{"compound": "hydroxylated (0001) surface of α-Al2O3 with a bridging OH density of 15.3 nm⁻²", "system": "Al atom (in CH3AlCl; bonded to C and Cl, and to 3 O of the surface) of the adsorbed product of the step O-H* + AlMe2Cl → O-AlMeCl* + CH4, 0.73 nm⁻² coverage", "method": "HSE06 ΔSCF on r2SCAN+rVV10 geometries", "remark": "its lab check passed, but had no case like this; the product may have lower forms", "core-level Al 2p3/2 binding-energy shift (relative to the substrate's own line) [eV]": 0.32}
{"compound": "AlN(0001) with a 3:4 ratio of adsorbed F to top-layer Al", "system": "surface Al atom (bonded to F and 3 N; 1.7 Å below the surface's top heavy atom; one of 3 alike)", "method": "HSE06 ΔSCF on r2SCAN+rVV10 geometries", "remark": "its lab check passed, but had no case like this; the slab has an unscreened polarization field; the slab's own field lowers the top's lines by roughly 0.55 eV against the substrate's", "core-level Al 2p3/2 binding-energy shift (relative to the substrate's own line) [eV]": 0.04}